Calculated properties

ScAl [Pm-3m], Li migration by the vacancy mechanism, on Al's site, paired with a vacancy of Al; RPBE on r²SCAN geometries (remark: not checked against measurements); E_b(solute–vacancy), with E_b > 0 for attraction -0.06 eV
TiSi₂ [Cmcm], vacancy-mediated migration of platinum, on the Si site, paired with a V_Si, axes a < c < b; DFT (r2SCAN) (remark: not checked against measurements); E_b(solute–vacancy), with E_b > 0 for attraction -0.22 eV
NiAl [Pm-3m], vacancy-mediated migration of calcium, starting from an Ca_Ni–V_Ni pair, whose minimum-energy arrangement puts Ca on the Al sublattice; PBEsol on r²SCAN geometries (remark: not checked against measurements; a lower resting form in this method isn't counted; may not be converged with the cell's size; the host rearranges differently round the pair and the lone vacancy); E_b(solute–vacancy), with E_b > 0 for attraction 0.12 eV
RuSi [Pm-3m], vacancy-mediated migration of antimony, on the Si sublattice, in a pair with one Si vacancy; RPBE on r²SCAN geometries (remark: not checked against measurements); E_b(solute–vacancy), with E_b > 0 for attraction 0.51 eV